| formula | symmetry | system | theory | remark | result |
|---|---|---|---|---|---|
| Co2Ga2Ge | P-3m1 | +2% biaxial strain in the (0001) plane, other dimensions held | DFT (LDA) | - | density of states N(E) averaged over approximately EF ± 0.2 eV 0.718 states/eV per atom |
| triclinic Ca1 O10 Sr1 Ti4 | P1, no. 1 | -3% isotropic strain within the (100) plane | DFT-HSE06 | - | mean atomic volume 12.5 Å³ per atom |
| tetragonal Ca1 Mn2 P2 | I4/mmm, no. 139 | ferromagnetic (100) sheets with alternating magnetization | DFT-PBEsol | - | D_calc 4.919 g cm⁻³; average nearest-neighbor distance ⟨dNN⟩ 2.372 Å |
| tetragonal Ge1 Pt2 V1 | I4/mmm, no. 139 | - | LDA (VWN) | not the ground state | net magnetic moment μ 0.26 μB/atom |
| tetragonal Cd1 Te2 Zn1 | P-4m2, no. 115 | +2% [110] uniaxial strain | AM05 | - | electron effective mass m* 0.07 mₑ |
| IrNiSi | P4/nmm | - | DFT-r2SCAN | - | density of states N(E) averaged over approximately EF ± 0.2 eV 0.769 states/eV per atom; shear modulus (VRH average) 80.83 GPa; Young's modulus (Voigt–Reuss–Hill average) 219.7 GPa; C11 319.4 GPa; C12 225.5 GPa; C13 208.6 GPa |
| tetragonal Al4 Mn2 Sc1 | I4/mmm, no. 139 | - | DFT-PBEsol | - | mean atomic volume 14.7 Å³ per atom |
| Ir3Pt4 | Imm2 | - | SevenNet-0 (machine-learned potential) | - | heat of formation 0.05 eV per atom |
| orthorhombic Ag1 Al2 Li1 Se8 Sn2 | Imm2, no. 44 | +0.5% [001] uniaxial strain | evGW0@PBEsol | - | computed bandgap 0.64 eV |
| orthorhombic In1 Nb1 O4 | P2_12_12, no. 18 | - | RPA@r2SCAN | - | energy relative to the P2/c ordering 93.25 meV/atom |
| PtAgIr6 | P4/mmm | - | HSE12s | - | K0 329 GPa |
| rhombohedral Ag1 Al4 | R-3m, no. 166 | -1.2% [1-100] uniaxial strain | r2SCAN+SOC | - | density of states N(E) averaged over approximately EF ± 0.2 eV 0.290 states/eV per atom |